{"compound": "Ca3Pd4P4 (calcium palladium phosphide)", "space_group": "Pmmm", "method": "isotropic Eliashberg theory in PBEsol", "isotropic Eliashberg T_c [K]": 0.2}